Task: estimate the r2SCAN meta-GGA result for Ga2SrP2 (P21/c).
Answer: m_h* at 12° from [10−1] 0.77 m_e, hole mass along the b-axis 0.87 m_e and m_h* at 11° from [101] 0.98 m_e

Task: estimate the r2SCAN+rVV10 result for C6H6CdN10O2S (P-1).
Answer: m_h* at 5° from [110] 4.7 m_e and m_h* at 28° from [1−10] 13 m_e

Task: estimate the r2SCAN+rVV10 result for CeNCl (R-3m).
Answer: average Bader charge of Ce 2.10 e, average Bader charge of N -1.43 e and average Bader charge of Cl -0.67 e

Q: What does r2SCAN+U give for CsMnF4·2H2O (C2/c)?
A: The C11 is 44.0 GPa, the C12 is 15.0 GPa, the C13 is 24.3 GPa, the C22 is 26.8 GPa, the C23 is 13.1 GPa and the C33 is 33.1 GPa.

Q: What does r2SCAN+U shifted to the HSE06 gap give for MnNaP2O7 (P21)?
A: The RI at 589 nm (9° from the c axis) is 1.69, the refractive index for 589 nm light polarised parallel to the b-axis is 1.77 and the principal refractive index at 589 nm (axis close to the bc-plane normal) is 1.79.

Task: estimate the r2SCAN+rVV10 result for Bi4TiHf3 (Pmmn).
Answer: mean atomic volume 26 Å3/atom

Task: estimate the r2SCAN meta-GGA result for Rh4Nd4Ge3 (C2/c).
Answer: resistivity–mean free path product along the worst axis 45.2 ×10⁻¹⁶ Ω m²

Q: What does r2SCAN meta-GGA give for Ba3Au2Zn (P4/mmm)?
A: The color coordinate L* is 73, the a* is 0.00, the CIELAB b* (+ yellow, − blue) is 4 and the C* (CIELAB color) is 4.